Calculated properties

| compound | symmetry | case | theory | remark | result |
|---|---|---|---|---|---|
| SiBr4 (silicon tetrabromide) | I-42m | pressure: 1 GPa | HSE06+D3 | - | wavenumber of the lowest-lying optical phonon at the Brillouin zone centre (negative if imaginary) 43.47 cm-1 |
| AgCd2AlSe4 | I-42m | - | OFR2 | - | enthalpy of formation -0.7 eV/atom |
| RuPdZn2 | P4/mmm | - | PET-OMAD-S (machine-learned potential) | - | bulk modulus K 177 GPa |
| Mo4C | I41/amd | - | hybrid DFT (HSE06) | - | computed band gap 0.0 eV |
| hexagonal InFeO3 | - | pressure: 12 GPa | r2SCAN+SOC | not the ground state | DOS within ~0.2 eV of EF 0.218 states/eV per atom; max. atomic spin moment ms 4.101 Bohr magnetons; maximum absolute local orbital moment 0.031 Bohr magnetons |
| ordered RaSr0.5Ca0.5Br4 | C2/m | uniaxial strain ∥ [010]: +1% | DFT (r2SCAN) | - | average volume per atom 37 Å³ per atom |
| ordered Cd0.2Zn0.8Se | R3m | - | PET-OMAD-S (machine-learned potential) | - | wavenumber of the lowest-lying optical phonon at the Brillouin zone centre (negative if imaginary) 30.95 cm-1 |
| AlBP2 | Pmn21 | ε = +2.4% along [001], all other strain components zero | DFT (r2SCAN) | - | mean nearest-neighbour distance 2.089 Å; minimum first-shell coordination distance d_min of P 1.982 Å; longest P bond length in the first coordination shell 2.110 Å |
| MgNiO2 | Pmmm | uniaxial strain ∥ [001]: -1.5% | TASK | - | max. atomic spin moment ms 1.546 Bohr magnetons |
| SiSTe | R-3m | - | HSE06+D3(BJ) | - | DOS within ~0.2 eV of EF 0.253 states/eV per atom |
| TiWN | P31m | - | DFT (PBEsol) | - | bulk modulus K 293 GPa |
| W2Al3 | P4/m | - | LAK | - | average volume per atom 15 Å³ per atom |